Formula	Space group	Method	Cell volume per atom [Å3/atom]
CdCa4O5	C2/m, #12	r2SCAN meta-GGA	13.7